First-principles data

Au on Si's site next to interstitial H in diamond cubic Si (space group Fd-3m) (charge 0, spin 1, about Cs symmetry, nucleus: Au with 1 H at 1.71 Å and 4 Si at 2.36 to 2.55 Å, part of the defect and with the most spin) was studied in PBEsol on HSE06 geometries (remark: the ground state is unsure), where its net spin on the atom (in its Voronoi cell) equals 0.257 electrons.